Simulation summary

| Compound | Space group | Functional | L* value | a* coordinate in CIELAB color space | Color parameter b* | C*ab |
|---|---|---|---|---|---|---|
| monoclinic Mg3NiGa3 | C2/m, #12 | DFT-r2SCAN | 79 | 6 | -6 | 8 |
| Ni3RuAl4 | P4/mmm | DFT-r2SCAN | 76 | -5 | 4 | 6 |